HgCu2GeTeS3 (space group Cm, #8) | HSE06 hybrid DFT (remark: doubtful: it includes the strain energy of another functional's geometry) | Cu2HgGeS4–Cu2HgGeTe4 mixing energy (I-42m endmembers as reference): 28.37 meV/atom